Calculated properties

When H interstitial in an amorphous In-Hf mixed oxide (In:Hf = 5:1 by moles of metal) (total charge 0, r(In–H) = 2.10 Å, r(H···O) = 1.89 Å to the nearest O) is calculated with DFT (r2SCAN) (remark: a learned potential made the glass), the net atomic charge of H from Bader analysis is -0.06 e.